[DD-PBE0 on HSE06 geometries] monoclinic ZrO2 [P21/c], Ru on Zr's site, charge 0, spin 1, about C1 symmetry, nucleus: O with 1 Ru at 2.02 Å and 2 Zr at 2.12 to 2.18 Å, 2.02 Å from the atom with the most spin: isotropic ¹⁷O hyperfine coupling a = -1.29 MHz, axial ¹⁷O hyperfine coupling b (A∥ = a + 2b) = -5.61 MHz, quadrupole coupling eQVzz/h of ¹⁷O = -4.90 MHz, net spin on the atom (in its Voronoi cell) = 0.056 electrons
[PBEsol on HSE06 geometries] monoclinic hafnium oxide, lutetium–tin complex (Lu_Hf–Sn_Hf), charge +1, spin 1, about C1 symmetry, nucleus: O with 2 Hf at 2.12 to 2.21 Å and 1 Lu at 2.23 Å, with the most spin: isotropic ¹⁷O hyperfine coupling a = -8.66 MHz, axial ¹⁷O hyperfine coupling b (A∥ = a + 2b) = -33.3 MHz, quadrupole coupling eQVzz/h of ¹⁷O = -7.14 MHz, net spin on the atom (in its Voronoi cell) = 0.462 electrons
[hybrid DFT (HSE06)] α-alumina, lead at the aluminum position, charge 0, spin 1/2, about C3 symmetry, nucleus: O with 3 Al at 1.84 to 1.96 Å and 1 Pb at 2.33 Å, 2.33 Å from the atom with the most spin, mean of 3 alike: isotropic ¹⁷O hyperfine coupling a = -23.6 MHz, axial ¹⁷O hyperfine coupling b (A∥ = a + 2b) = -7.69 MHz, quadrupole coupling eQVzz/h of ¹⁷O = 2.21 MHz, field-gradient asymmetry η = 0.87, net spin on the atom (in its Voronoi cell) = 0.044 electrons, net s spin on the atom (in its PAW sphere) = 0.003 electrons